First-principles data

CrF5 (chromium pentafluoride) in Pbcm, orthorhombic, (100)-oriented surface, terminated by F over F and Cr, from the bulk band edges
functional: DFT-HSE06
electron affinity: 7.86 eV

Cu2ZnSiSe2S2(111) in Fmm2, orthorhombic, terminated by a half-occupied layer of Zn over Se, from the bulk band edges
functional: DFT-HSE06
ionization potential: 5.22 eV

C14H18Cu2N2O14(1-10) in P-1, triclinic, terminated by O (out of CO) over H (out of 3 H), a half-occupied layer of H, a half-occupied layer of O, a half-occupied layer of C, a half-occupied layer of O, a half-occupied layer of H, 2 H (out of 3 H), CO, C (out of CO) and C2H2
functional: r2SCAN+rVV10
outer atoms move out from slab middle (O): 0.06 Å

BaZnCl4(001) in Pbcn, orthorhombic, terminated by Cl over Cl and BaZn
functional: r2SCAN+rVV10
tensile surface stress averaged over directions: 0.4 N/m

MnSeO4·5H2O in P-1, (01-1) surface, ending in H (out of OH2) over H, O, OH (out of O2H), H, O (out of O2H), O, SeH2, OH (out of OH2) and H
functional: r2SCAN+U+rVV10
calculated gap at face: 2.62 eV

NbVO5(101) in Pnma, orthorhombic, terminated by a half-occupied layer of O over Nb, from the bulk band edges
functional: DFT-HSE06
ionization potential: 9.61 eV

cubic scandia, complex of substitutional magnesium on the scandium site and substitutional magnesium on the scandium site (Mg_Sc–Mg_Sc)
functional: DFT-HSE06
metastable transition level above valence band (0/-1): 1.56 eV
metastable transition level below conduction band (0/-1): 4.14 eV
metastable transition level above valence band (-1/-2): 1.18 eV
metastable transition level below conduction band (-1/-2): 4.51 eV

ordered SrTe0.75S0.25(10-1) in P2/c, monoclinic, terminated by Sr over Sr2Te3S, from the bulk band edges
functional: r2SCAN+rVV10
electron affinity: 2.52 eV

Y3MnGaS7 in P63, (11-20) surface, ending in Y over YS2
functional: DFT-r2SCAN
surface energy: 0.81 J/m²

Zn4P6N12S(110) in I-43m, cubic, terminated by a half-occupied layer of P over 2 N
functional: DFT-r2SCAN
filled surface states above valence top: 1.22 eV
empty surface states below conduction bottom: 2.05 eV
tensile surface stress averaged over directions: 4.3 N/m

BaGeTeO6 in P-6c2, hexagonal, vacancy on the barium sublattice (V_Ba)
functional: r2SCAN with HSE06 band edges
unpaired electrons (charge +4): 0.00
unpaired electrons (charge +3): 1
unpaired electrons (charge +2): 0.00
unpaired electrons (charge -1): 1
unpaired electrons (charge -2): 0.00

MgF2 in Pa-3, (111) surface, ending in 3 F over Mg4F2, from the bulk band edges
functional: DFT-HSE06
electron affinity: 1.65 eV